In$_{0.125}$Ga$_{0.875}$As$_{0.9375}$P$_{0.0625}$/Al$_{0.3125}$Ga$_{0.6875}$As heterojunction on In$_{0.875}$Al$_{0.125}$P(001)
functional: HSE06 with spin–orbit coupling
conduction-band edge of Al$_{0.3125}$Ga$_{0.6875}$As above that of In$_{0.125}$Ga$_{0.875}$As$_{0.9375}$P$_{0.0625}$: 0.323 eV
valence-band edge of In$_{0.125}$Ga$_{0.875}$As$_{0.9375}$P$_{0.0625}$ above that of Al$_{0.3125}$Ga$_{0.6875}$As: 0.133 eV
calculated energy gap of In$_{0.125}$Ga$_{0.875}$As$_{0.9375}$P$_{0.0625}$: 0.796 eV
calculated energy gap of Al$_{0.3125}$Ga$_{0.6875}$As: 1.252 eV

Zn0.375Mg0.625S/ZnS0.6875Se0.0625Te0.25 on Zn0.375Mg0.625S(001)
functional: HSE06 with spin–orbit coupling
conduction-band edge of ZnS$_{0.6875}$Se$_{0.0625}$Te$_{0.25}$ above that of Zn$_{0.375}$Mg$_{0.625}$S: -0.152 eV
valence-band edge of Zn$_{0.375}$Mg$_{0.625}$S above that of ZnS$_{0.6875}$Se$_{0.0625}$Te$_{0.25}$: -1.513 eV
calculated energy gap of Zn$_{0.375}$Mg$_{0.625}$S: 3.982 eV
calculated energy gap of ZnS$_{0.6875}$Se$_{0.0625}$Te$_{0.25}$: 2.317 eV